one Cr atom on free-standing pristine monolayer 1H-MoTe2
functional: r²SCAN+rVV10
remark: this method missed its lab check
E_ads at the most favorable site, referenced to the isolated atom, positive for binding: 2.14 eV
ΔE at the most stable site vs. bulk Cr: 1.61 eV

one Sr atom on free-standing graphene with a single C vacancy
functional: r²SCAN+rVV10
remark: this method missed its lab check
E_ads at the most favorable site, referenced to the isolated atom, positive for binding: 3.53 eV
relative energy of the permeation transition state (reference: isolated atom): 3.66 eV
ΔE at the most stable site vs. bulk Sr: -1.55 eV
energy change on moving one Sr atom from the bulk to the transition state for crossing the sheet: 5.64 eV
energy of the lowest-energy site referenced to the adatom on the pristine sheet: -2.27 eV
ΔETS for passing through the sheet (ref. adatom on pristine sheet): 4.91 eV

one Ru atom on defect-free freestanding single-layer 1H-MoTe2
functional: HSE06+rVV10 on r²SCAN+rVV10 geometries
remark: the same calculation in r2SCAN+rVV10 missed its lab check
E_ads at the most favorable site, referenced to the isolated atom, positive for binding: 4.54 eV
relative energy of the permeation transition state (reference: isolated atom): -1.63 eV

one Cu atom on free-standing monolayer h-BN with a single B vacancy, at 2% biaxial tension
functional: RPBE on r²SCAN+rVV10 geometries
remark: the same calculation in r2SCAN+rVV10 missed its lab check
E_ads at the most favorable site, referenced to the isolated atom, positive for binding: 5.46 eV
relative energy of the permeation transition state (reference: isolated atom): -4.70 eV
energy of the lowest-energy site referenced to the adatom on the pristine sheet: -5.55 eV
ΔETS for passing through the sheet (ref. adatom on pristine sheet): -4.79 eV

iridium (Fm-3m), Ti_Ir-N_i pair, pair at 1.87 Å in a cell of 108 lattice sites, no bridging host atoms, 3 Ir in the first shell of N
functional: PBEsol on rescaled r²SCAN geometries
remark: not checked against measurements
binding energy Eb (positive values indicate an attractive interaction): 0.340 eV

copper (Fm-3m), substitutional In-Rh pair (both on Cu sites), 4.42 Å pair in a 108-site cell, parent sites 4.37 Å apart, 2 host atoms common to both first shells
functional: DFT-r2SCAN
remark: this method missed its lab check on indium's pairs in Cu and Ag
binding energy Eb (positive values indicate an attractive interaction): 0.032 eV

one Cu atom on free-standing monolayer 1H-WS2 with a vacancy of one W and all its six S neighbours
functional: r²SCAN+rVV10
remark: this method missed its lab check; the empty opening is metastable
E_ads at the most favorable site, referenced to the isolated atom, positive for binding: 5.35 eV
ΔE at the most stable site vs. bulk Cu: -1.21 eV
energy of the lowest-energy site referenced to the adatom on the pristine sheet: -3.90 eV

single Ag atom on free-standing ML 1H-WSe2 with an in-plane Se divacancy, both vacancies in the top face at adjacent sites
functional: HSE06+rVV10 on r²SCAN+rVV10 geometries
remark: the same calculation in r2SCAN+rVV10 missed its lab check
E_ads at the most favorable site, referenced to the isolated atom, positive for binding: 2.51 eV
relative energy of the permeation transition state (reference: isolated atom): 2.08 eV
energy of the lowest-energy site referenced to the adatom on the pristine sheet: -1.91 eV
ΔETS for passing through the sheet (ref. adatom on pristine sheet): 2.69 eV